DFT results

Calculations on SiH2I adsorbed on Si-terminated IrSi(011) (axes b < a < c) precovered with 8.9 Cl per nm² (1.57 nm² cell) with optB88-vdW//rev-vdW-DF2 (remark: the same calculation in rev-vdW-DF2 missed its lab check on clean surfaces) yield an E_form (ref. SiH4(g), HI(g), H2(g)) of -2.01 eV. With HSE06 on r2SCAN+rVV10 geometries, we obtain for γ-InSe (R3m) with P on 6.25% of the Se sites (1.1×10²¹ cm⁻³) (bulk layered crystal, periodic array of neutral dopants, site beside 3 In (in its layer's lower half, along z), at the undoped r2SCAN+rVV10 lattice, site symmetry 3m, no spin-orbit coupling) (remark: this method missed its lab check; another form is close in energy, and other methods may prefer it) a Moss–Burstein shift from rigid-band doping of the pure host to the same hole concentration of 0.926 eV, a rigid-band optical mass of the undoped host at the same hole density of 0.640 m0 and an unscreened ħω_p (undoped host, rigid bands, same hole concentration) of 1.51 eV. With r2SCAN+rVV10, we obtain for Pca2₁ Hf0.5Zr0.5O2 with 3.12% Ba on cation sites, compensated by vacancies on 1.56% of O sites ((001) film, +1% biaxial strain, Zr16Hf15BaO63 SQS cell, homogeneous polarization switching with polar and spacer layers interchanged) (remark: this method missed its lab check; real films switch at far lower fields) a forward-switching intrinsic E_c, from the steepest gradient of the energy–polarization path of 15.2 MV/cm and an intrinsic coercive field from the maximum slope of the switching path, backward of 8.1 MV/cm. With r2SCAN ΔSCF on r2SCAN+rVV10 geometries, we obtain for a C atom (in CH3; bonded to 3 H, and to Si of the surface) of reacted AlHMe2 (split into CH4AlCl (with Cl from the slab, on Cl) and CH3 (on Si)) on (2×1)-reconstructed Si(100) surface with each dimer atom capped by one Cl (at a coverage of 0.85/nm²) (remark: its lab check passed, but had no case like this; other products may be lower) a C 1s binding energy (referenced to the vacuum level of the adsorbate-free surface, calibrated to one measured line) of 289.02 eV. Calculations on the reaction N-H* + Ta(OEt)5 → N-Ta(OEt)4* + EtOH (first ligand exchange) on β-Si3N4(0001) slab with 6.0 NH2 and 6.0 NH surface sites per nm² (1.50 nm² supercell) with r2SCAN+rVV10 yield an ε_HOMO of the starting slab relative to the vacuum level of -4.24 eV, a lowest unoccupied energy level of the starting slab with respect to vacuum of -0.54 eV and a Δμ_⊥ per cell (TS minus unreacted surface, positive toward vacuum) of 0.08 e Å. Calculations on the transition state for the gas-phase silylation reaction BBr3 + Si2Cl6 → BBr2SiCl3 + SiBrCl3 (singlet pathway) with ωB97X-D3(BJ) yield a magnitude of ν_imag of 139 cm-1, a length of the additional B-Si bond between the two reactants of 2.37 Å, a Mayer bond order (MBO) of the additional B–Si bond linking the reactants of 0.33, a length of the additional Br-Si bond between the two reactants of 2.76 Å, a Mayer bond order (MBO) of the additional Br–Si bond linking the reactants of 0.30 and a Hirshfeld fragment charge (first reactant) of -0.03 e. Calculations on the addition VOCl3(g) + HI(g) → V(OH)Cl3I(g) with PBE0-D3(BJ)//ωB97X-D3(BJ) (remark: not checked against measurements) yield an enthalpy of activation at 298 K (singlet pathway, from separated reactants) of 82.4 kJ mol⁻¹. With r2SCAN, we obtain for an O atom (bonded to 1 In, 1 Ga and 1 Zn; 2.74 Å from the defect) at interstitial H (charge -1; as H on metal; nearest metals Zn at 1.7 Å, Zn at 1.7 Å, Ga at 2.6 Å, Ga at 3.1 Å and In at 3.3 Å) in amorphous indium gallium zinc oxide with an atomic ratio of In:Ga:Zn = 1:4:1 (remark: such values missed their lab check; a learned potential made the glass; usually not the lowest form at this charge) a nuclear quadrupole coupling constant C_Q of ¹⁷O of 5.35 MHz and a η (EFG) of 0.74. Calculations on an O atom (bonded to 1 Ga and 3 Zn at 1.89 to 2.06 Å) in amorphous oxide of Ga and Zn in the atomic ratio 2:1 (quenched structure 3, no defects) with r2SCAN (remark: such values missed their lab check; a learned potential made the glass) yield a nuclear quadrupole coupling constant C_Q of ¹⁷O of -1.59 MHz and a η (EFG) of 0.72. Calculations on substitutional copper on the silicon site in 3C-carborundum (space group F-43m) (3C polytype, charge -2, spin 1/2, about C1 symmetry, nucleus: Cu with 4 C at 2.01 to 2.04 Å, part of the defect and with the most spin) with PBEsol on HSE06 geometries (remark: not checked against measurements) yield a C_Q(⁶³Cu) of 10.7 MHz. Calculations on the band of the Si-N stretch of NH bonded to Al and Si (mixed with the skeletal bend at Si bonded to three C and N; one mode per cell) at the reacting site after the step N-H* + SiMe3(NMe2) → N-SiMe3* + HNMe2 on AlN(10-10) with 1 ML NH2 atop surface Al and 1 ML H atop surface N (one per site) (cell area 0.9 nm²) with rev-vdW-DF2 (remark: not checked against measurements; the product may have lower forms) yield an out-of-plane IR intensity per cell of 61 km/mol. Calculations on a surface O atom (bonded to H and Sn, and to In of the adsorbate; donating an H bond to O; 0.1 Å above the adsorbate-free surface's top heavy atom) beside the adsorbed product of the step O-InMe2* + H2O → O-InMe(OH)* + CH4 (earlier: InMe3 binds at O-H and loses Me as CH4) on hydroxylated rutile SnO2(110) slab, 4.7 terminal OH and 4.7 μ-OH per nm² (at a coverage of 0.78/nm²) with r2SCAN on r2SCAN+rVV10 geometries (remark: the product may have lower forms) yield a Bader effective charge of oxygen in the ground state of -1.27 e and a final-state Bader charge of O, including the core-hole charge of -0.82 e. Calculations on europium-doped ZrO2, antipolar orthorhombic phase (Pbca), 6.25% of cation sites doped, 1.56% of oxygen sites vacant as compensation (zero external stress, random alloy modelled by one Zr30Eu2O63 SQS) with r2SCAN (remark: not checked against measurements; 4f levels left out) yield a theoretical band-gap energy (counting any defect levels) of 3.90 eV. Calculations on rocksalt MgO with 4 Y_Mg and 2 V_Mg per 16 f.u. (lowest in energy of the arrangements tried, cell shape and volume relaxed, space group C2) with PBEsol (remark: not checked against measurements) yield a wavenumber of the lowest-lying optic mode at the Brillouin-zone centre (30-atom cell, no LO–TO splitting) of 98 cm-1 and a highest long-wavelength optical phonon frequency (30-atom cell, no longitudinal-transverse splitting) of 677 cm-1. With HISS, we obtain for substitutional Pt_Si near the interface of Si4O5N2 with an Si(001) substrate (distance from interface 1 into the Si: 3.4 Å) (remark: one site in one model; shallow levels aren't counted) a charge state of lowest formation energy with E_F at the silicon valence band edge of 1 e and a most stable charge state for a Fermi level at the Si conduction-band edge of -1 e. With HSE06 ΔSCF on r2SCAN geometries, we obtain for a Ga atom (neighbours O at 1.80, 1.84, 1.87 and 1.98 Å; nearest metal Zn at 2.89 Å) in amorphous indium gallium zinc oxide with an atomic ratio of In:Ga:Zn = 2:1:2 (quenched structure 6, no defects) (remark: not checked against measurements; a learned potential made the glass) a ΔBE(Ga 2p) relative to the Ga mean in the defect-free film of 0.16 eV. Calculations on Cr on Ga's site in wurtzite GaN (space group P63mc) (neutral, 3 unpaired electrons, 1e20 defects/cm³) with r2SCAN + T-matrix and Boltzmann transport (remark: this method missed its lab check; leaves out scattering by the defect's spin or reorientation) yield a mean inverse phonon lifetime at 1 THz from the defect mass difference alone of 0.0029 ns⁻¹, a mean inverse phonon lifetime at 1.5 THz from the defect mass difference alone of 0.015 ns⁻¹, a mean inverse phonon lifetime at 2 THz from the defect mass difference alone of 0.049 ns⁻¹, a mean inverse phonon lifetime at 3 THz from the defect mass difference alone of 0.28 ns⁻¹, a mean inverse phonon lifetime at 4 THz from the defect mass difference alone of 1.3 ns⁻¹ and a mean inverse phonon lifetime at 6 THz from the defect mass difference alone of 9.9 ns⁻¹. Calculations on substitutional tin on the phosphorus site in ordered Ga0.25Al0.75P (space group P-43m) (atomically ordered alloy, each species in equilibrium with its pure elemental phase) with rev-vdW-DF2 with HSE06 band edges (remark: not checked against measurements) yield a formation energy (E_F = E_g/2) of 3.01 eV and a stable charge state q at midgap E_F of -1 e. With HSE06 ΔSCF on r2SCAN+rVV10 geometries, we obtain for a surface Zn atom (bonded to 4 O; 2.5 Å below the adsorbate-free surface's top heavy atom) beside the adsorbed product of the step O-In(acac)2* + H2O → O-In(OH)(acac)* + Hacac (earlier: In(acac)3 binds at O-H and loses acac as Hacac) on amorphous InGaZnO4 with a surface OH density of 6.9 nm⁻² (at a coverage of 0.86/nm²) (remark: its lab check passed, but had no case like this; one small patch, and a learned potential made the glass; the surface is metastable, as it has a lower form; the product may have lower forms) a zinc 2p3/2 core-electron binding energy shift (ΔCEBE) from the same level in the substrate of 0.03 eV. Calculations on an O atom (bonded to 4 Zn; 2.82 Å from the defect) at an O vacancy holding two H (charge 0; as two H on metals; the missing O was bonded to 2 In and 2 Zn; nearest metals Zn at 2.1 Å, Zn at 2.1 Å, In at 2.2 Å, In at 2.8 Å and Zn at 3.2 Å) in amorphous oxide of In and Zn in the atomic ratio 1:5 with r2SCAN (remark: not checked against measurements; a learned potential made the glass; with the core hole its sign may differ) yield an O 1s binding energy shift in the initial-state approximation, relative to the O mean in the pristine film of -0.02 eV and an O 1s BE shift (initial state only, same atom, defective minus pristine) of -0.11 eV. Calculations on an F atom (bonded to C; one of 2 alike) of intact adsorbed CF2 on amorphous Al2O3 surface at a coverage of 7.2 F atoms per nm² (at a coverage of 0.90/nm²) with r2SCAN ΔSCF on r2SCAN+rVV10 geometries (remark: not checked against measurements; one small patch, and a learned potential made the glass; the surface is metastable, as it has a lower form; at best metastable, as a reacted form is lower) yield a ΔBE_initial(F 1s) vs. F bonded to C in CF2(g) of 2.45 eV. Calculations on an O atom (bonded to 1 H at 0.96 Å, 1 Ga at 1.85 Å and 1 Zn at 2.10 Å; bonded to the added H; 1.9 Å into the amorphous InGa3Zn2O8 from the interface) at a Ga vacancy with added H (charge -2; 1.6 Å into the amorphous InGa3Zn2O8 from the interface) in a stack of amorphous Al2O3 on amorphous InGa3Zn2O8 with r2SCAN ΔSCF on HSE06 geometries (remark: atoms' shifts narrowly missed their lab check; one small model of the interface; includes a wider rearrangement of the stack; atoms move off their sites) yield an O 1s binding energy shift relative to the average inside the defect-free amorphous InGa3Zn2O8 of 1.48 eV. With HSE06 on r2SCAN geometries, we obtain for diamond (space group Fd-3m) doped with 3.12 at.% substitutional arsenic on carbon sites (5.5×10²¹ atoms/cm³) (periodically doped with neutral impurities, r2SCAN cell parameters from before doping, excluding SOC) (remark: not checked against measurements) a Fermi energy measured from the bottom of the conduction band for rigid filling of the undoped host bands with as many electrons of 0.654 eV and a N(E_F) of the undoped host with rigid bands filled to the same electron concentration of 1.5e+22 per eV per cm³. With TASK, we obtain for defect complex of C_O and H near the interface of amorphous HfO2 on amorphous InGa3Zn2O8 (1.9 Å into the a-InGa3Zn2O8 from interface 1) (remark: one site in one model; shallow levels aren't counted; the passivant doesn't stay bonded at the defect; includes a wider rearrangement of the stack) a most stable defect charge state with the Fermi energy at the amorphous InGa3Zn2O8 valence-band edge of 7 e and an equilibrium defect charge in the n-type limit, E_F = E_C of amorphous InGa3Zn2O8 of -1 e.